CuBC4N4 [P-43m], (221) surface | r²SCAN (remark: perhaps lowered by a distortion) | surface energy σ 0.4 J/m^2
P63/mmc AlTi4N3(0001) on Pbcn Mo2C(010) | r²SCAN+rVV10 | work of separation (WoS) 5.17 J/m^2 | minimum interfacial distance 2.08 angstrom | work function difference (AlTi₄N₃ minus Mo₂C) 0.481 eV
TiN(001) on La2O3(0001) (A-type sesquioxide structure) | r²SCAN+rVV10 | interfacial separation 2.10 angstrom
Cu(100) on a tetragonal HfO₂(001) substrate, coincidence cell 4 | r²SCAN+rVV10 with HSE06 band edges (remark: this method failed a lab check: a barrier's change between two metals on one substrate) | electron injection barrier 1.59 eV | hole injection barrier 4.71 eV